At the GGA-PBEsol level, AgAl$_4$IrNi$_2$ (No. 107) shows a bulk modulus of 166 GPa.

According to MACE-MPA-0 (machine-learned potential), CoInPt$_6$ (No. 123) (remark: not the ground state) has a bulk modulus of 211 GPa.

At the r²SCAN level, Ag$_2$NaS$_3$SeV (No. 8) shows a bulk modulus of 14 GPa.

At the r²SCAN level, BaSrIn2Al2Te8 (P422) shows a bulk modulus of 23 GPa.

According to r²SCAN, Bi$_2$MgO$_6$ (No. 162) has a bulk modulus of 110 GPa.

At the SevenNet-0 (machine-learned potential) level, Y3PBi2 (P-3m1) shows a bulk modulus of 64 GPa.

According to MACE-MPA-0 (machine-learned potential), antifluorite lithium telluride has a bulk modulus of 25 GPa.

At the MACE-MPA-0 (machine-learned potential) level, CuLaOS (No. 160) shows a bulk modulus of 70 GPa.

According to SevenNet-l3i5 (machine-learned potential), In$_2$SnTi$_5$ (No. 139) has a bulk modulus of 103 GPa.

At the GGA-PBEsol level, Ag$_2$Al$_3$CoMo$_2$ (No. 99) shows a bulk modulus of 157 GPa.

At the MACE-MPA-0 (machine-learned potential) level, IrMn$_5$ (No. 65) shows a bulk modulus of 152 GPa.

According to PET-OMAD-S (machine-learned potential), ordered Zn$_{0.2}$Hg$_{0.8}$S (No. 156) has a bulk modulus of 59 GPa.

At the MACE-MPA-0 (machine-learned potential) level, Bi$_2$Mn$_6$P (No. 189) shows a bulk modulus of 77 GPa.

At the GGA-PBEsol level, IrSbTa$_5$V (No. 25) shows a bulk modulus of 222 GPa.

At the PET-OMat-S (machine-learned potential) level, Ge$_4$Rh (No. 152) shows a bulk modulus of 93 GPa.

According to r²SCAN, Al$_5$RhTa (No. 123) (in the ZrRhAl$_5$ lattice) has a bulk modulus of 114 GPa.